Computed values

Cd4S3Se in P3m1; HSE06@PBE; computed minimum direct band gap: 1.641 eV
titanium tantalum silicide TiTaSi4 in F222, -2.4% uniaxial deformation along [100], cell otherwise fixed; MACE-MPA-0 (machine-learned potential); strain energy Es: 9.095 meV atom⁻¹; uniaxial stress (+ tensile, − compressive): -8.623 GPa
Ta-Li compound Ta3Li in Pm-3n; PET-OMat-S (machine-learned potential); ΔHf: 0.4 eV per atom
Pd2GeSi in P21/m; MACE-MPA-0 (machine-learned potential) (remark: without LO-TO splitting); highest Γ-point phonon frequency: 300 cm-1